DFT results

monoclinic hafnium oxide, N–vacancy complex (NO–VO) / DFT-HSE06 (remark: the host may rearrange around N_O–v_O(+5); the host may rearrange around N_O(+3)) / binding energy for (N<sub>O</sub>–V<sub>O</sub>)<sup>+5</sup> from N<sub>O</sub><sup>+3</sup> + V<sub>O</sub><sup>+2</sup> (energy released on pairing) -0.60 eV